DFT results

At the HSE06 ΔSCF on r²SCAN+rVV10 geometries level, a Sn atom (in C4H13N2OSn; bonded to 2 N and O, and to 2 O of the surface) of the adsorbed product of the step O-Sn(NMe2)3* + H2O → O-Sn(NMe2)2(OH)* + HNMe2 (earlier: Sn(NMe2)4 binds at O-H and loses NMe2 as HNMe2) on hydroxylated wurtzite ZnO(0001), with 5.6 bridging OH per nm² (coverage 0.92 per nm²) (remark: not checked against measurements; the slab has an unscreened polarization field; the product may have lower forms) shows a ΔBE of Sn 3d5/2 vs. 4-fold N-coordinated Sn in gas-phase Sn(N(CH3)2)4 of -2.20 eV.